{"formula": "cubic potassium hexahydridosilicate", "sg": "Fm3̄m, No. 225", "case": "compare: mixture", "xc": "PBE against the same mixture", "ΔE_PBE vs. competing-phase mixture [meV atom⁻¹]": -55}